Computed values

According to SevenNet-l3i5 (machine-learned potential), ordered Ba0.5Ca1.5Ag2SeTeF2 (I4mm, no. 107) has an E_form of -1.96 eV atom⁻¹.
According to GGA-PBEsol, Ta5Ti2C7 (R-3m, no. 166) has an E_form of -0.77 eV atom⁻¹.
According to SevenNet-l3i5 (machine-learned potential), PtSbAs (P213, no. 198) has an E_form of -0.49 eV atom⁻¹.
At the GGA-PBEsol level, ordered BeZnTe1.5Se0.5 (Pm, no. 6) shows an E_form of -0.42 eV atom⁻¹.
At the BLYP level, TaNbO5 (Pmc21, no. 26) shows an E_form of -2.94 eV atom⁻¹.
At the N12 level, ScNb2B4 (Immm, no. 71) (remark: doubtful: it includes the strain energy of another functional's geometry) shows an E_form of -0.99 eV atom⁻¹.
At the LDA level, CaCu8As4 (I4/m, no. 87) (remark: doubtful: it includes the strain energy of another functional's geometry) shows an E_form of -0.12 eV atom⁻¹.
At the rev-vdW-DF2 level, Ga2Te5 (C2/m) shows an E_form of -0.21 eV atom⁻¹.
At the HSE level, Sc2AgAuSn2S8 (Imm2, no. 44) shows an E_form of -0.98 eV atom⁻¹.
According to MACE-MPA-0 (machine-learned potential), ordered Sn0.5Ge0.25Si0.25O2 (C2, no. 5) has an E_form of -1.93 eV atom⁻¹.
According to r²SCAN+SOC, InPd4Bi2Sb (Imm2, no. 44) (remark: doubtful: it includes the strain energy of another functional's geometry) has an E_form of -0.36 eV atom⁻¹.
At the GGA-PBEsol level, HfTaNb4B8 (C2/m, no. 12) shows an E_form of -0.89 eV atom⁻¹.